Ag4GeSb3Te8 [R-3m] was studied in MACE-MPA-0 (machine-learned potential), where its C44 equals 17.34 GPa and its νH equals 0.334.
Within hybrid DFT (HSE06), Mg3SnSTe2Se [Cm] is found to have a V/N of 24.6 Å³/atom.